DFT results

[r2SCAN] rhombohedral Sr5Cr5O14(01-12) in R-3m: electron work function = 3.5 eV